We ran r2SCAN meta-GGA on the neutral V_In defect in Rh₂NiInC (#123) (supercell size: 30 atoms, reference: pure elements) and found that its formation energy E_f is 1.68 eV.
We ran r2SCAN meta-GGA on the neutral Pt_Zn defect (site 2 of 2) in TaPt₄Zn₃ (#123) (supercell size: 32 atoms, reference: pure elements) and found that its formation energy E_f is 1.13 eV.
We ran HSE06 hybrid DFT on the neutral V_C defect (next to 1 Ta and 5 Ti) in TaTi₃C₄ (#65) (supercell size: 48 atoms, reference: pure elements) (remark: doubtful: it includes the strain energy of another functional's geometry) and found that its formation energy E_f is 0.84 eV.
We ran r2SCAN meta-GGA on the neutral V_O defect (next to 2 Pd) in Ra₂PdO₃ (#71) (supercell size: 30 atoms, reference: pure elements) and found that its formation energy E_f is 3.24 eV.
When the neutral Hᵢ defect in NiAg₈ (#139) (supercell size: 27 atoms, reference: pure elements) is calculated with PET-OMat-S (machine-learned potential), the formation energy E_f is 0.15 eV.
When a neutral Tb vacancy in NaTbS2 (R-3m) (28-atom cell, from the pure elements) is calculated with r2SCAN meta-GGA, the formation energy E_f is 9.98 eV.
When the neutral Br_Cl defect (site 4 of 6) in FrBrCl₃ (#1) (supercell size: 30 atoms, reference: pure elements) is calculated with LAK (remark: doubtful: it includes the strain energy of another functional's geometry), the formation energy E_f is -0.12 eV.
When the neutral V_Ge defect in BaGeP₂ (#122) (supercell size: 32 atoms, reference: pure elements) is calculated with DFT-LDA (remark: doubtful: it includes the strain energy of another functional's geometry), the formation energy E_f is 2.79 eV.
When the neutral V_Ca defect in Ba₅Ca (#38) (supercell size: 36 atoms, chemical potential limit: Ca-rich) is calculated with r2SCAN meta-GGA, the formation energy E_f is 1.00 eV.
When the neutral Sn_Ge defect in In₂SnGeTe₄ (#10) (supercell size: 32 atoms, reference: pure elements) is calculated with BLYP (remark: doubtful: it includes the strain energy of another functional's geometry), the formation energy E_f is -0.07 eV.
When the neutral Oᵢ defect in Engel's salt (KMgH₉C₂O₁₀) (supercell size: 46 atoms, reference: pure elements) is calculated with PBEsol+D3 (remark: doubtful: it includes the strain energy of another functional's geometry), the formation energy E_f is 2.83 eV.
When the neutral Hᵢ defect in ZnAl₄O₇ (#15) (supercell size: 48 atoms, reference: pure elements) is calculated with rev-vdW-DF2 (remark: doubtful: it includes the strain energy of another functional's geometry), the formation energy E_f is 2.60 eV.
We ran DFT (PBEsol) on the neutral Ga_Sb defect (site 2 of 3) in Ga₇P₂As₂Sb₃ (#8) (supercell size: 28 atoms, reference: pure elements) (remark: doubtful: it relaxed to a cell whose proportions differ from the given one's by over 8%) and found that its formation energy E_f is 0.94 eV.
When a neutral Y vacancy in LiYS2 (I41/amd) (32-atom cell, from the pure elements) is calculated with r²SCAN+D3(BJ), the formation energy E_f is 10.57 eV.
When a neutral Ta-on-Mo antisite (next to 3 Mo, 2 Ta and 3 W) in Ta4W3Mo4 (C2/m) (44-atom cell, from the pure elements) is calculated with DFT (PBEsol), the formation energy E_f is -0.10 eV.
When a neutral Si vacancy (site 5 of 5) in GeSi11 (P31m) (36-atom cell, Si-rich) is calculated with HSE06 hybrid DFT (remark: doubtful: it includes the strain energy of another functional's geometry), the formation energy E_f is 4.03 eV.
When the neutral Zr_Ti defect (site 2 of 2) in Ti₂Zr₂MoC₅ (#160) (supercell size: 40 atoms, reference: pure elements) is calculated with r2SCAN meta-GGA, the formation energy E_f is 0.04 eV.
We ran HSE06 hybrid DFT on the neutral Asᵢ defect in Ga₃AlP₂As₂ (#38) (supercell size: 32 atoms, reference: pure elements) (remark: doubtful: it includes the strain energy of another functional's geometry) and found that its formation energy E_f is 3.66 eV.
We ran r2SCAN meta-GGA on the neutral V_Ir defect (site 1 of 4) in Sc₂ZrIr₉ (#123) (supercell size: 24 atoms, reference: pure elements) and found that its formation energy E_f is 2.41 eV.
When the neutral V_Zr defect (8-fold site) in Zr₃Pd₄Sb₄ (#1) (supercell size: 33 atoms, reference: pure elements) is calculated with DFT (PBEsol), the formation energy E_f is 2.41 eV.
When the neutral V_He defect in CaHe₂ZrF₆ (#225) (supercell size: 40 atoms, reference: pure elements) is calculated with HSE06 hybrid DFT (remark: doubtful: it includes the strain energy of another functional's geometry), the formation energy E_f is -0.03 eV.
We ran r2SCAN meta-GGA on the neutral Fe_S defect in alpha-FeSO₄ (supercell size: 36 atoms, reference: pure elements) and found that its formation energy E_f is 1.56 eV.
We ran DFT (PBEsol) on a neutral Sr interstitial in Sr4RuGaO8 (Cmmm) (28-atom cell, from the pure elements) (remark: not the ground state) and found that its formation energy E_f is 1.27 eV.
When the neutral La_Cu defect (8-fold site) in LaCu₄Ga₆ (#187) (supercell size: 33 atoms, reference: pure elements) is calculated with HSE06 hybrid DFT (remark: doubtful: it includes the strain energy of another functional's geometry), the formation energy E_f is 2.41 eV.
We ran r2SCAN meta-GGA on the neutral V_Si defect (site 1 of 12) in SnSi₆ (#8) (supercell size: 42 atoms, chemical potential limit: Sn-rich) (remark: doubtful: it includes the strain energy of another functional's geometry) and found that its formation energy E_f is 1.24 eV.
When the neutral Sbᵢ defect in In₃Ga₄Sb₇ (#1) (supercell size: 28 atoms, reference: pure elements) is calculated with HSE06 hybrid DFT (remark: doubtful: it includes the strain energy of another functional's geometry), the formation energy E_f is 3.50 eV.
When the neutral V_Ge defect in Y₃PtAl₃Ge₂ (#189) (supercell size: 27 atoms, reference: pure elements) is calculated with HSE06 hybrid DFT (remark: doubtful: it includes the strain energy of another functional's geometry), the formation energy E_f is 2.20 eV.
We ran DFT (PBEsol) on the neutral V_Ti defect (15-fold site) in Ti₄Al₃ (#65) (supercell size: 28 atoms, chemical potential limit: Al-rich) and found that its formation energy E_f is 2.95 eV.
When the neutral V_Mo defect in Chevrel-phase Mo₆SnSe₈ (supercell size: 30 atoms, reference: pure elements) is calculated with r2SCAN meta-GGA, the formation energy E_f is 2.17 eV.
We ran DFT (PBEsol) on the neutral V_N defect (4-fold site) in Ca₅TaN₄F₂ (#38) (supercell size: 36 atoms, reference: pure elements) (remark: doubtful: the cell isn't fully relaxed) and found that its formation energy E_f is 3.32 eV.
We ran DFT (PBEsol) on a neutral Cl vacancy in Cs2AgCl (Cmcm) (40-atom cell, from the pure elements) and found that its formation energy E_f is 4.26 eV.
When the neutral V_O defect in CsC₂O₂ (#12) (supercell size: 40 atoms, reference: pure elements) is calculated with MACE-MPA-0 (machine-learned potential) (remark: doubtful: it relaxed to a cell whose proportions differ from the given one's by over 8%), the formation energy E_f is 4.22 eV.